amorphous InGaZnO4 (cooled at 3 K/ps), In atom (bonded to 5 O; 2.46 Å from the defect) at an O vacancy holding one H (charge -1; as H on metal; the missing O was bonded to 1 In and 2 Ga; nearest metals Ga at 1.6 Å, In at 1.6 Å, Ga at 2.2 Å, In at 3.1 Å and Ga at 3.6 Å) | HSE06 on r2SCAN geometries (remark: such values missed their lab check, which had only other elements; a learned potential made the glass; metals trap two of the electrons, and in HSE06 such forms are almost never as stable as charge +1; the sign means little, as η is near 1) | quadrupole coupling C_Q of ¹¹⁵In -201 MHz